We ran r2SCAN+rVV10 on the reaction SiH3CH3(g) → SiH3* + CH3* (dissociative adsorption) at two neighbouring atoms of a step's edge (bare Si and bare Si) on otherwise H-passivated Si(001)-2×1 surface with non-rebonded SB steps (4.73 nm² cell) and found that its d(Si–Si) at the TS (bond formed) is 3.11 angstrom, its TS distance between the C and Si atoms that become bonded is 2.26 angstrom, its d(Si–C) at the TS (bond cleaved) is 2.03 angstrom and its lower bound on the imaginary vibrational wavenumber of the transition state is 298 cm-1.